r²SCAN+rVV10 predicts that Ca₄SbNTe (Cmcm, No. 63) has a r.m.s. amplitude of vibration of nitrogen parallel to the a axis at 298 K of 0.078 angstrom, a r.m.s. amplitude of vibration of nitrogen parallel to the b axis at 298 K of 0.100 angstrom, a root-mean-square displacement of nitrogen along the c axis at 298 K of 0.078 angstrom, a r.m.s. amplitude of vibration of tellurium parallel to the a axis at 298 K of 0.097 angstrom, a r.m.s. amplitude of vibration of tellurium parallel to the b axis at 298 K of 0.088 angstrom and a root-mean-square displacement of tellurium along the c axis at 298 K of 0.098 angstrom. r²SCAN+U predicts that Ba₂CoSbO₆ (I4/mmm, No. 139) (300 K) has a frequency at 50% cumulative lattice thermal conductivity for 100 nm grains of 99 cm⁻¹ and a frequency at 90% cumulative lattice thermal conductivity for 100 nm grains of 296 cm⁻¹. r2SCAN meta-GGA gives Al2SnO4 (Ama2) (at 300 K) a κph of 5.4 W/(m K), a κL (isotopically pure) of 5.4 W/(m K), a lattice thermal conductivity κL for 100 nm grains of 3.7 W/(m K), a lattice thermal diffusivity αL of 2.6 mm²/s, a CV of 2.07 MJ/(m³ K) and an anharmonic phonon linewidth as a percentage of phonon frequency (weighted by heat capacity) of 1.6. r2SCAN meta-GGA predicts that Na₂CaP₄O₁₂ (P4/nbm, No. 125) has a per-axis rms displacement of Na atoms from equilibrium at 298 K of 0.134 angstrom, a per-axis rms displacement of Ca atoms from equilibrium at 298 K of 0.085 angstrom, a per-axis rms displacement of P atoms from equilibrium at 298 K of 0.074 angstrom and a per-axis rms displacement of O atoms from equilibrium at 298 K of 0.094 angstrom. r²SCAN+U gives Mn-cordierite (Mn₂Al₄Si₅O₁₈) (600 K) a lattice contribution to the thermal conductivity parallel to a of 2.6 W/(m K), a phonon thermal conductivity along b of 2.8 W/(m K) and a LTC along the c-axis of 3.5 W/(m K). r2SCAN meta-GGA predicts that PdSi₃P₄ (I4̄2m, No. 121) has a largest longitudinal piezoelectric stress constant of 0.84 C/m2, a maximum longitudinal piezoelectric strain coefficient of 5.9 pC/N, a max. shear d coefficient of 11.3 pC/N, an abs(dh) of 0.0 pC/N, a highest longitudinal piezoelectric coefficient g of 31.6 mV m/N and a largest electromechanical coupling k_t² of 1.9 %. r²SCAN+U predicts that AlVSbO₆ (P4₂nm, No. 102) has a magnetic moment per atom of 0.00 μB per atom. r²SCAN+SOC gives hole transport in YbAuBi (P6₃mc, No. 186) (remark: The undoped crystal's own electrons and holes change the coefficient by 10 μV/K or more up to 10²¹ per cm³ at 300 K, up to 10²¹ at 600 K and up to 10²¹ at 900 K, and the second set's often at heavier doping and lower temperature too. Those values, of which some even have their sign reversed, hang on the overlap, and on giving electrons and holes the same relaxation time. r2SCAN can close a real gap) a 900 K Seebeck coefficient when doped to 1e+18 carriers per cubic centimeter of -96 uV/K, a 900 K Seebeck coefficient when doped to 1e+19 carriers per cubic centimeter of -96 uV/K, a 900 K Seebeck coefficient when doped to 1e+20 carriers per cubic centimeter of -97 uV/K and a 900 K Seebeck coefficient when doped to 1e+21 carriers per cubic centimeter of -105 uV/K. r2SCAN meta-GGA predicts that Rb2CrO4 (Pnma) has a maximum polar-mode LO frequency ωLO of 976 cm⁻¹. HSE06+SOC gives electron transport in Ga₈As₇N (F4̄3m, No. 216) a 600 K Seebeck coefficient when doped to 1e+18 carriers per cubic centimeter of -11 uV/K, a 600 K Seebeck coefficient when doped to 1e+19 carriers per cubic centimeter of -24 uV/K and a 600 K Seebeck coefficient when doped to 1e+20 carriers per cubic centimeter of -74 uV/K. r²SCAN+U predicts that SrFeTeO₆ (C2, No. 5) (600 K) has a frequency at which the normalised accumulated lattice thermal conductivity reaches 50% of 70 cm⁻¹ and a frequency at which the normalised accumulated lattice thermal conductivity reaches 90% of 273 cm⁻¹. HSE06+SOC gives hole transport in Ba₃Y₂O₆ (I4/mmm, No. 139) a 900 K Seebeck coefficient when doped to 1e+18 carriers per cubic centimeter of 768 uV/K, a 900 K Seebeck coefficient when doped to 1e+19 carriers per cubic centimeter of 570 uV/K, a 900 K Seebeck coefficient when doped to 1e+20 carriers per cubic centimeter of 375 uV/K and a 900 K Seebeck coefficient when doped to 1e+21 carriers per cubic centimeter of 200 uV/K.